Calculations on the (110) face of CaNbRh2 in P4/mmm, #123 (11.1 Å thick film) with HSE06 yield a work function Φ of 3.53 eV.
With r2SCAN+SOC, we obtain for the (110) surface of W2PtPd3 in Pmm2 (9.0 Å film) a work function Φ of 5.14 eV.